DFT results

[DFT (r2SCAN)] Cd₂TiO₄ (P4₃22): lattice thermal conductivity along the most conductive direction at room temperature (BTE, r2SCAN) = 3.69 W/m-K
[DFT (r2SCAN)] Sc2SbTe (P63/mmc): G-modulus = 41 GPa, E = 103 GPa
[an index that was given by hand] Ru₂Al₃ (P3̄m1), gap: HSE06 (remark: with an index that was given by hand): mask ΔBF between two pitches = 8.4 nm, absorber thickness for OD = 3 at λ = 193 nm = 69 nm, dense L/S contrast of the mask = 95.4 %, thin-film refractive index (n) at λ = 193 nm = 1.40, optical constant k of the film at 193 nm = 1.59
[r2SCAN+rVV10] Rb₂SnAs₂O₆ (R3̄m), element: As: principal EFG component V_zz at As = -25.46 10²¹ V/m², asymmetry parameter of the electric field gradient at the arsenic site = 0.00, C_Q(⁷⁵As) = 191.5 MHz, nuclear quadrupole resonance frequency of arsenic-75 = 95.7 MHz
[DFT-PBEsol] Sc₆Al₂N (Fm3̄m): magnetic moment per atom = 0.0 μB/atom
[DFT (r2SCAN)] Mn₂VO₅ (Pnma) (remark: the magnetic order is undecided): maximum local moment m_max = 4.03 μ_B, saturation magnetisation μ_0M_s = 0.12 T, E(lowest non-FM order) − E(FM) = -22 meV per magnetic atom
[hybrid DFT (HSE06)] pyrochlore Cd₂Nb₂O₇: magnetic moment per atom = 0.0 μB/atom
[r2SCAN, from the optical spectrum] Tb₃Co₂Ge₇ (Cmmm): free-carrier plasma energy = 3.91 eV
[DFT (r2SCAN)] CdZn2S3 (Cc): mass per unit volume = 4.40 g/cm³, decomposition energy ΔE_d (compound minus competing phases) = 10 meV atom⁻¹, E_coh = 3.06 eV per atom
[HSEsol] HgBeTe2 (I-42d): high-frequency dielectric constant = 8.84, lowest zone-center optical phonon frequency = 37 1/cm, ω_max(Γ) with LO–TO splitting = 473 1/cm
[DFT (r2SCAN)] SrLaEuNbO₆ (P1̄): mass per unit volume = 6.32 g/cm³, decomposition energy ΔE_d (compound minus competing phases) = 28 meV atom⁻¹, E_coh = 6.42 eV per atom
[HSE06+D3] NdSb3Te6 (R-3m): ΔE_f = -0.5 eV per atom
[hybrid DFT (HSE06)] CdCrIO₆ (P312): phonon mean free path at which the normalized cumulative κ_L reaches 0.5 (BTE with HSE06, T = 300 K) = 27.0 nm, Γ_4ph/Γ_total of heat-carrying modes (300 K, BTE, HSE06) = 8.8 %
[G₀W₀@r2SCAN (with r2SCAN's spin-orbit coupling added)] BeGeN2 (I-42d): smallest direct bandgap in single-shot GW (G₀W₀) with spin–orbit effects = 5.06 eV, lowest direct bandgap relative to the fundamental bandgap (one-shot GW with spin-orbit interaction) = 0.06 eV
[DFT (r2SCAN)] Ca₂Pd₂Ga (C2/c): volume = 21 A^3/atom
[r2SCAN, from the Fermi surface] Mg₂RuSn (P6₃/mmc): average Drude plasma frequency = 4.47 eV
[DFT (r2SCAN)] BaTi₂O₅ (C2): lattice thermal conductivity along the most conductive direction at room temperature (BTE, r2SCAN) = 3.09 W/m-K
[hybrid DFT (HSE06)] Cd₄ZnO₅ (R3m): ΔE_f = -1.1 eV per atom
[DFT (r2SCAN)] Ga₂Te₃ (Cc): calculated lowest direct bandgap = 1.18 eV
[hybrid DFT (HSE06)] NiSc₇Br₁₂ (R3̄): calculated lowest direct bandgap = 1.09 eV
[DFT (r2SCAN)] Pd₆Ag₃Sn (C2/m): incompressibility = 149 GPa
[Boltzmann equation in r2SCAN] Ca₃SnF₂ (Pnma), temperature: 300: isotropic average of the lattice thermal conductivity tensor at room temperature (Boltzmann transport, r2SCAN meta-GGA) = 2.02 W/m-K, worst-direction phonon thermal conductivity k_ph at room temperature (Boltzmann transport, r2SCAN) = 1.22 W/m-K, κ_L anisotropy (max/min) at room temperature from the r²SCAN phonon BTE = 2.58, ⟨Γ/ω⟩ (phonon BTE, r2SCAN, 300 K) = 2.19 %, wave-like tunneling fraction of the lattice thermal conductivity at room temperature from the Boltzmann transport equation with r2SCAN = 12.73 %
[DFT (r2SCAN)] W2BeB (Amm2), (104) surface: surface energy = 3.6 J/m²
[Boltzmann equation in r2SCAN] CuAu-I ordered InGaAs2 (P-4m2): wave-like tunneling fraction of the lattice thermal conductivity at room temperature from the Boltzmann transport equation with r2SCAN = 0.24 %, κ_L anisotropy (max/min) at room temperature from the r²SCAN phonon BTE = 1.15, worst-direction phonon thermal conductivity k_ph at room temperature (Boltzmann transport, r2SCAN) = 19.31 W/m-K, ⟨Γ/ω⟩ (phonon BTE, r2SCAN, 300 K) = 0.80 %, Tr(κ_L)/3 (r2SCAN, T = 300 K) = 21.2 W/m-K [experiment: In0.5Ga0.5As (alloy, F-43m): thermal conductivity = 0.05 W/(cm K) (polycrystal, lattice part, minimum of the alloy series)]
[r2SCAN+rVV10] 1T-PtS2 (P-3m1): incompressibility = 50 GPa
[DFT (r2SCAN)] Tb3InC (Pm-3m): mass per unit volume = 8.33 g/cm³, density of states at the Fermi level = 0.093 per eV per atom
[r2SCAN+rVV10] RbPSe3 (P3121): mass per unit volume = 3.94 g/cm³, decomposition energy ΔE_d (compound minus competing phases) = -12 meV atom⁻¹, E_coh = 3.14 eV per atom
[DFT (r2SCAN)] ThTiO₄ (I4₁/a): volume = 13 A^3/atom
[r2SCAN+U] Rb2VO3 (Cmce) (remark: without LO-TO splitting): top zone-centre optical mode = 822 1/cm
[DFT (r2SCAN)] Ba3Fe2O6 (I4/mmm): mass per unit volume = 6.02 g/cm³, decomposition energy ΔE_d (compound minus competing phases) = -16 meV atom⁻¹, E_coh = 5.37 eV per atom
[r2SCAN+rVV10, harmonic] Zn2Sn2Sb3As (C2): square root of the one-axis MSD of antimony atoms at 298 K from vdW-corrected r²SCAN = 0.111 angstrom
[r2SCAN+rVV10] NiSnBr₆ (P3̄1c): maximum local moment m_max = 1.54 μ_B, saturation magnetisation μ_0M_s = 0.00 T, E(lowest non-FM order) − E(FM) = -3 meV per magnetic atom